Simulation summary

Calculations on Zn₂RuGe (#194) with HSE06 hybrid DFT yield an average volume per atom of 15.4 Å^3/atom.